Simulation summary

| crystal | case | functional | remark | D_0 [eV] |
|---|---|---|---|---|
| the gas-phase dissociation HN3 → N2H + N | parent molecule: hydrazoic acid | r2SCAN-D4//ωB97X-D3(BJ) | not checked against measurements | 4.53 |
| gas-phase dissociation ZrEtCl3 → ZrEtCl2 + Cl | - | ωB97M-V//ωB97X-D3(BJ) | not checked against measurements | 5.07 |
| splitting of a free ZrH2Cl2 molecule into neutral ZrH2Cl and Cl fragments | - | ωB97M-V//ωB97X-D3(BJ) | not checked against measurements; a structure keeps a stray imaginary mode | 5.19 |
| gas-phase dissociation MeNHNH2 → CH3NNH2 + H | parent molecule: methylhydrazine | B2GP-PLYP-D3(BJ)//ωB97X-D3(BJ) | not checked against measurements | 3.22 |
| gas-phase dissociation SiH2Me2 → SiHMe2 + H | - | B2GP-PLYP-D3(BJ)//ωB97X-D3(BJ) | not checked against measurements | 3.89 |
| splitting of a free CrF4 molecule into neutral CrF3 and F fragments | - | r2SCAN-D4//ωB97X-D3(BJ) | not checked against measurements | 4.36 |
| gas-phase dissociation RuEt(CO) → RuEt + CO | - | PBE0-D3(BJ)//ωB97X-D3(BJ) | not checked against measurements; a species has a lower, rearranged form | 2.45 |
| the gas-phase dissociation TiCpCl2 → TiCl2 + Cp | - | r2SCAN-D4//ωB97X-D3(BJ) | not checked against measurements | 4.05 |
| the gas-phase dissociation CrO2 → CrO + O | - | ωB97M-V//ωB97X-D3(BJ) | not checked against measurements; unsure, as CCSD(T) disagrees; the double hybrid and the other functionals disagree | 5.05 |
| gas-phase dissociation YCl2(NEtMe) → YCl2 + NEtMe | - | ωB97M-V//ωB97X-D3(BJ) | not checked against measurements | 3.80 |
| gas-phase dissociation SiH2(iPr) → SiH2 + iPr | - | CCSD(T)//ωB97X-D3(BJ) | not checked against measurements | 2.44 |
| the gas-phase dissociation LaCl3(PH3) → LaCl2(PH3) + Cl | - | r2SCAN-D4//ωB97X-D3(BJ) | not checked against measurements | 5.34 |